| compound | symmetry | system | functional | remark | result |
|---|---|---|---|---|---|
| the gas-phase dissociative ionization e⁻ + InBr3(C2H4) → InBr3⁺ + C2H4 + 2 e⁻ | - | - | CCSD(T)//ωB97X-D3(BJ) | not checked against measurements | thermochemical threshold energy at 0 K 10.76 eV |
| SiFI2 adsorbed on Ni/Si-terminated NiSi(111) | - | - | rev-vdW-DF2 | this method missed its lab check | formation energy (against HF(g), SiH4(g), HI(g) and H2(g)) -4.01 eV |
| 2H-AlN | - | Cl(N), charge +1, spin 1/2, about Cs symmetry, nucleus: Al with 3 N at 1.85 to 1.87 Å, 1 Cl at 2.46 Å and 2 Al at 2.59 to 2.60 Å, with the most spin | PBEsol on HSE06 geometries | the isotropic part lacks core polarization | isotropic ²⁷Al hyperfine coupling a 252 MHz; axial ²⁷Al hyperfine coupling b (A∥ = a + 2b) 28.5 MHz |
| clean (111) surface of copper | - | bis(cyclopentadienyl)dihydridomolybdenum adsorbed, supercell area 0.88 nm², p_gas = 10 Pa | transition-state theory on rev-vdW-DF2//r2SCAN+rVV10 | this method missed its lab check on desorption | log10 of the equilibrium fractional coverage by the intact molecule, ignoring reactions (250 °C) -2.9 |
| SiGe | F-43m | recoiling Si atom, bonded to 4 Ge, 144-atom cell at 0 K, kicked about 3° off [-1-1-1], 68° from pointing at a bonded neighbour, on a line that passes 2.1 Å from the Ge atom 4.1 Å ahead, one trajectory after a recoil of 9.95 eV | r2SCAN molecular dynamics | - | potential energy over the perfect crystal's (at 38.26 fs) 6.42 eV; potential energy over the perfect crystal's (at 55.08 fs) 8.12 eV; potential energy over the perfect crystal's (at 82.45 fs) 8.59 eV; potential energy over the perfect crystal's (at 127.17 fs) 8.50 eV; potential energy over the perfect crystal's (at 186.79 fs) 8.05 eV; potential energy over the perfect crystal's (at 276.22 fs) 8.55 eV |
| low-density non-crystalline InGaZnO4 (mass density 4.75 g/cm³) | - | Ga atom (bonded to 4 O; 3.70 Å from the defect) at interstitial H (charge -1; as H on metal; nearest metals Ga at 1.7 Å, Zn at 1.8 Å, Ga at 3.1 Å, In at 3.4 Å and In at 3.5 Å) | r²SCAN | such values missed their lab check; a learned potential made the glass; usually not the lowest form at this charge | quadrupole coupling C_Q of ⁷¹Ga -16.4 MHz; field-gradient asymmetry η 0.31 |
| monoclinic ZrO2 | No. 14 | Ti(Zr), charge 0, atom: O with 3 Zr at 2.13 to 2.22 Å and 1 Ti at 2.33 Å, 2.3 Å from the defect | r2SCAN ΔSCF | such values missed their lab check | core-level O 1s binding-energy shift (relative to the same site in the perfect crystal) -0.23 eV; core-level O 1s binding-energy shift (relative to the mean over O's sites in the perfect crystal) -0.01 eV; initial-state part of the O 1s shift (relative to the same site in the perfect crystal) -0.15 eV; final-state (screening) part of the O 1s shift (relative to the same site in the perfect crystal) -0.08 eV |
| Al3Sc | Pm-3m | Ta on Al's site | r²SCAN | - | Bader charge of Ta -0.74 e; magnetic moment of Ta 0.0 μB; relaxation volume 7.1 Å³; shortest Ta-Al distance 2.82 Å; shortest Ta-Sc distance 2.95 Å |